When orthorhombic YSeI [Pmmn] (-2% biaxial strain in the (001) plane) is calculated with MACE-MPA-0+D3(BJ) (machine-learned potential), the average volume per atom is 34 Å³/atom.
We ran optPBE-vdW on AgIn2PSe2 [I-4m2] and found that its average volume per atom is 29 Å³/atom.